| crystal | space group | system | functional | remark | result |
|---|---|---|---|---|---|
| RhCl(PF3)2* dissociation to Rh(PF3)2* + Cl* on Cl/Rh(211) with an initial coverage of 5.6 Cl atoms/nm² | - | in-plane cell area 1.78 nm² | harmonic transition-state theory on optB88-vdW//rev-vdW-DF2 | the same calculation in rev-vdW-DF2 missed its lab check on clean surfaces' barriers; the saddle has no imaginary mode on a rigid slab; may be too fast, as any rise to the separated fragments isn't counted | log10(reaction probability per collision from the gas) at 300 °C, site blocking by the layer ignored 0.0 |
| clean m-HfO2(001) | - | surface Hf atom (bonded to 6 O; 0.9 Å below the adsorbate-free surface's top heavy atom) beside intact adsorbed Ru(EtCp)2, areal coverage of 0.95 per square nanometer | r²SCAN+rVV10 | the surface is metastable, as it has a lower form; partly dissociated, with a bond stretched by over 18%; a bond of the surface opens | Hf-O bond length (min) 2.07 Å; maximum Hf–O bond length 2.27 Å |
| Ru(0001), with a quarter layer of O in hcp hollows (2×2) | - | C atom (in C12H9Co2O6; bonded to C and 2 Co, and to 2 Ru of the surface) of reacted dicobalt hexacarbonyl tert-butylacetylene (split into C12H9Co2O6 (on O and Ru) and H (on Ru)), coverage 0.57 per nm² | RPBE ΔSCF on r²SCAN+rVV10 geometries | its lab check passed, but had no case like this; other products may be lower | E_B(C 1s) (E_F = 0, calibrated to one experimental line) 283.99 eV |
| Si0.5Ge0.5(100), with OH on each dimer's Si and H on its Ge, on alternate sides of the row | - | surface Si atom (bonded to O and 2 Ge, and to C of the adsorbate; 1.3 Å below the adsorbate-free surface's top heavy atom) beside reacted C2H4 (inserted into a surface Ge-Si bond), coverage 0.82 per nm² | r²SCAN ΔSCF on r²SCAN+rVV10 geometries | one random arrangement of the alloy; other products may be lower | Si 2p3/2 BE (vs. E_vac of the adsorbate-free surface, one-point calibration to experiment) 104.60 eV; Si 2p3/2 BE shift from the substrate signal 0.97 eV; initial-state contribution to the Si 2p3/2 core-level shift relative to the substrate peak 0.36 eV; final-state term of ΔE_B(Si 2p3/2) relative to the substrate peak 0.61 eV |
| Al(CH3)I2 on Al/Cu-terminated θ-CuAl2(101) | - | - | rev-vdW-DF2 | this method missed its lab check; some starts fell apart, so it may be short-lived | ΔE_ads (negative for stable adsorption) -1.68 eV; E_f (vs. Al(s), CH4(g), HI(g), H2(g)) -2.98 eV |
| the reaction (CH3)2NNH2* → N(CH3)2* + NH2* on Mo(110) precovered with 10.7 CO per nm² | - | 1.12 nm² cell | harmonic transition-state theory on r²SCAN+rVV10//rev-vdW-DF2 | the same calculation in rev-vdW-DF2 missed its lab check on clean surfaces' barriers; may be too fast, as any rise to the separated fragments isn't counted | log10 k_fwd (s⁻¹) at 200 °C 3.6; log10 k_fwd (s⁻¹) at 300 °C 5.4; log10 k_fwd (s⁻¹) at 400 °C 6.6 |
| free-standing (111) slab of polar orthorhombic (Pca21) Hf0.5Zr0.5O2 with 5 cation layers | - | polar axis c, Hf and Zr in alternate planes, with 1 × (O replaced by N on the positive face and H⁺ added on the negative face) per 45 Å² cell | LDA on r²SCAN+rVV10 geometries | not checked against measurements | formation energy per surface charge pair from the bare film and NH3, with H2O as byproduct (negative values are favorable) 0.444 eV |
| SiCl3 adsorbed on the Si/Ti-terminated Ti5Si3(0001) surface | - | - | rev-vdW-DF2 | the program warned about an electronic state | net atoms-in-molecules (AIM) charge of the adsorbate -0.93 e; adsorption-induced work function shift Δφ for a surface area of 1.44 nm² per adsorbate 0.06 eV; harmonic ν_max of the adsorbate 440 cm^-1 |
| amorphous oxide of In and Ga in the atomic ratio 2:1 | - | O atom (neighbours Ga at 1.91 Å (which has 4 O), In at 2.15 Å (4 O), In at 2.23 Å (6 O), In at 2.30 Å (5 O); 2.61 Å from the defect) at an O vacancy with one H 2.6 Å away (charge -1; as H on metal; the missing O was bonded to 3 In and 1 Ga; the metals nearest to the vacant site are In at 1.7 Å, Ga at 2.2 Å, In at 2.2 Å, Ga at 2.5 Å and Ga at 3.5 Å) | r²SCAN ΔSCF | not checked against measurements; a learned potential made the glass; metals trap two of the electrons, and in HSE06 such forms are almost never as stable as charge +1; without the cell's charged background, about 0.2 eV higher per unit of positive charge | O 1s binding energy relative to the average for oxygen in the defect-free film 0.20 eV |
| θ-Al2O3 | C2/m, No. 12 | defect pair of a Mg substitutional on Al and a F substitutional on O, lowest-energy configuration for each charge state | DFT-HSE06 | its two charges lie on unlike sites or axes; a charge isn't stable at this strain; not checked against measurements | CTL (0/-2) referenced to the valence band edge, +2% in-plane biaxial strain on (001) 6.420 eV |
| fluorinated C-type In2O3(111) with 3.4 bridging F per nm² | - | recoil ejection of O from the surface, O recoil at polar 25° from the outward normal, random open azimuth, O 0.63 Å below the topmost atom with 3 bonds to surface In atoms, 1.78 nm² slab cell, 0 K | DFT-r2SCAN | not checked against measurements | energy to remove a neutral O atom to infinity without relaxation 6.26 eV |
| interstitial C near the interface of SiO2 on the polar faces of 4H-SiC (model 3) | - | 5.0 Å into the amorphous SiO2 from interface 2, the C face, (000-1), of 4H-SiC against SiO2, bonded to 1 O + 1 Si at charge +2, bonded to 1 O + 2 Si at charge -2, Fermi level at the VBM of 4H-SiC, against graphite | DFT-HSE06 | one site in one model; includes a wider rearrangement of the stack; not checked against measurements | ΔE_f, charge state +1 4.08 eV; ΔE_f, charge state 0 4.17 eV; ΔE_f, charge state -1 7.76 eV |